DFT results

formula & system & theory & remark & number of contacts from film Hf to electrode V, normalized by interface area [per nm²] & shortest distance from a film hafnium atom to an electrode vanadium atom [Å] & average contact length d$_{avg}$ from hafnium in the film to vanadium in the electrode [Å] \\
\hline
zero-bias junction of FE HfO$_{2}$(001) (Pca2_1) with N-terminated VN(111) on both sides & 8 cation planes thick, rock-salt VN strained to fit the film, abrupt single-domain model, polarization counted from cubic fluorite, at the interface that the polarization points away from & r2SCAN+rVV10 & not checked against measurements; an electrode reconstructed; the film reconstructed here & 12.7 & 2.84 & 3.50 \\